- orthorhombic Cr$_{2}$Te$_{2}$BrI (space group #25), ferromagnetically ordered: rev-vdW-DF2 lattice constant a 3.814 Å, unit cell dimension b 5.442 Å, lattice parameter c 8.044 Å, ρ$_{calc}$ 5.629 g/cm³, mean NN distance 2.652 Å
- monoclinic CuAgCo$_{6}$ (space group #12): GGA-PBEsol lattice constant a 7.995 Å, unit cell dimension b 3.540 Å, lattice parameter c 7.155 Å, ρ$_{calc}$ 9.614 g/cm³, mean NN distance 2.447 Å, interaxial angle β in the conventional cell 116.4 °
- ZrMo2O8 (space group P-3m1), -2% uniaxial strain along [11-20]: rev-vdW-DF2 lattice constant a 5.920 Å, lattice parameter c 5.926 Å, ρ$_{calc}$ 3.847 g/cm³, mean NN distance 1.793 Å, minimum first-shell coordination distance d$_{min}$ of Mo 1.716 Å, distance from Mo to its farthest first-shell neighbor 1.799 Å; vs expt.: unstrained ZrMo2O8 (monoclinic, C2/c): density = 4.771 g/cm³ (powder, X-ray density, X-ray diffraction)
- Ti2P2O9 (space group P21/c), -1.6% uniaxial strain along [010]: HSE06 lattice constant a 5.171 Å, unit cell dimension b 10.96 Å, lattice parameter c 14.57 Å, ρ$_{calc}$ 2.528 g/cm³, mean NN distance 1.581 Å, minimum first-shell coordination distance d$_{min}$ of Ti 1.699 Å
- PbGe3Si14C2 (space group Pm), -2% biaxial strain in the (100) plane: r²SCAN lattice constant a 6.672 Å, unit cell dimension b 3.720 Å, lattice parameter c 15.40 Å, ρ$_{calc}$ 3.695 g/cm³, mean NN distance 2.221 Å, minimum first-shell coordination distance d$_{min}$ of Ge 2.218 Å
- tetragonal NiPd$_{2}$WGe$_{2}$ (space group #115), under an applied pressure of 3 GPa: r²SCAN lattice constant a 3.614 Å, lattice parameter c 6.733 Å, ρ$_{calc}$ 11.34 g/cm³, mean NN distance 2.476 Å, minimum first-shell coordination distance d$_{min}$ of Ni 2.535 Å, distance from Ni to its farthest first-shell neighbor 2.556 Å
- orthorhombic Cr$_{2}$OSeBr$_{2}$ (space group #59), under an applied pressure of 1 GPa: r²SCAN+rVV10 lattice constant a 3.383 Å, unit cell dimension b 4.710 Å, lattice parameter c 15.15 Å, ρ$_{calc}$ 4.934 g/cm³, mean NN distance 2.309 Å, mean bond length between the Se site and its 4 nearest neighbours 2.398 Å
- tetragonal CuRhTi$_{6}$ (space group #139): r²SCAN lattice constant a 4.285 Å, lattice parameter c 13.73 Å, ρ$_{calc}$ 5.975 g/cm³, mean NN distance 2.708 Å